Relaxed structures from a DFT study of the aqueous cleavage of the Sn-N bond of SnF3-NHSn(OH)3 (a cluster model of the oxidised surface of a nitride of Sn) by F⁻; 3 further explicit waters

They can include metastable forms and fragments. Learned potentials proposed many of the starting structures.

The reactants' complex (4 F, 10 H, 1 N, 6 O and 2 Sn atoms, charge -1, singlet), relaxed in B3LYP-D4 in a continuum of water:
23
pbc="F F F"
O -1.279 1.502 0.767
Sn -0.665 1.016 -1.094
O -2.257 -0.112 -1.626
O -0.774 2.287 -2.621
N 0.677 -0.636 -0.996
Sn 0.533 -1.929 0.777
F 2.519 -1.798 1.019
F 0.406 -3.028 2.447
F 0.803 -3.562 -0.362
F 2.21 1.528 1.473
O 0.467 -0.139 2.01
O -1.473 -1.862 0.504
O 1.128 2.177 -0.599
H -2.212 1.256 0.883
H -2.274 -0.853 -0.984
H -1.548 2.081 -3.171
H 1.646 -0.312 -1.09
H -0.316 0.427 1.763
H 1.614 1.929 0.31
H -1.957 -2.382 1.164
H 1.262 0.506 1.846
H 0.496 -1.232 -1.812
H 0.996 3.139 -0.608

The products' complex (4 F, 10 H, 1 N, 6 O and 2 Sn atoms, charge -1, singlet), relaxed in B3LYP-D4 in a continuum of water:
23
pbc="F F F"
O 1.369 -1.645 -3.079
Sn 0.705 -1.372 -1.207
O 1.9 -0.868 0.339
O 0.658 -3.376 -0.853
N 0.752 0.781 -1.712
Sn -0.72 1.734 2.1
F -2.144 1.289 3.441
F 0.372 2.681 3.493
F -1.7 3.438 1.71
F 0.602 2.278 0.656
O -2.03 0.95 0.537
O 0.095 -0.074 2.352
O -1.271 -1.05 -0.866
H 1.477 -2.591 -3.271
H 2.299 -1.66 0.734
H 0.371 -3.564 0.055
H -0.011 1.032 -2.349
H 0.761 -0.279 1.658
H -2.347 1.618 -0.093
H 0.668 1.37 -0.863
H -1.709 0.144 -0.012
H 1.63 1.028 -2.178
H -1.727 -1.863 -0.592

An intermediate (4 F, 10 H, 1 N, 6 O and 2 Sn atoms, charge -1, singlet), relaxed in B3LYP-D4 in a continuum of water:
23
pbc="F F F"
O -1.315 0.763 -2.852
Sn -0.953 0.797 -0.854
O -2.855 0.508 -0.192
O -0.804 2.818 -0.64
N -0.256 0.421 1.177
Sn 1.353 -0.86 1.881
F 2.605 0.042 0.531
F 1.828 0.581 3.202
F 2.909 -1.918 2.575
F 0.126 -1.717 3.23
O 1.214 0.942 -1.423
O 0.968 -2.292 0.461
O -0.703 -1.37 -1.186
H -1.389 1.671 -3.185
H -3.471 0.468 -0.94
H -1.626 3.165 -0.258
H -1.094 0.11 1.683
H 0.712 -3.141 0.856
H 1.416 0.466 -2.247
H -0.023 -1.824 -0.55
H 1.852 0.604 -0.731
H -0.054 1.353 1.556
H -0.44 -1.588 -2.096

A reactant or product on its own (3 F, 4 H, 1 N, 3 O and 2 Sn atoms, singlet), relaxed in B3LYP-D4 in a continuum of water:
13
pbc="F F F"
O 1.483 -2.044 1.238
Sn 0.034 -0.72 0.98
O -0.537 -0.207 2.809
O -1.478 -1.328 -0.15
N 0.792 0.817 -0.112
Sn 0.21 1.425 -1.902
F 0.39 0.282 -3.469
F 1.083 3.043 -2.533
F -1.678 1.873 -1.998
H 1.307 -2.628 1.995
H -1.299 0.397 2.785
H -2.107 -1.884 0.339
H 1.798 0.973 0.018

A reactant or product on its own (4 F and 1 Sn atoms, singlet), relaxed in B3LYP-D4 in a continuum of water:
5
pbc="F F F"
F -1.398 -1.307 -0.181
Sn -0.004 0.002 -0.003
F 0.409 0.237 1.857
F 1.562 -0.612 -0.929
F -0.569 1.681 -0.744
